crystal  symmetry  system  theory  remark  result
Zn3Ga2Ge3N8  P-4  C(N) center (next to 1 Ga, 2 Ge and 1 Zn), 1 in 16  r²SCAN  -  substitutional energy 2.8 eV
marcasite-type ruthenium dinitride  -  vanadium-for-ruthenium substitution, 1 in 8  r²SCAN  doubtful  substitutional energy -1.7 eV
ordered Ba0.5Ca0.5As  P-6m2  -  PET-OMAD-S (machine-learned potential)  -  E_form -1.1 eV per atom
Ti2WMoC3  P1  Ta(Mo) center, 1 in 4  rev-vdW-DF2  doubtful: it includes the strain energy of another functional's geometry  substitutional energy -0.6 eV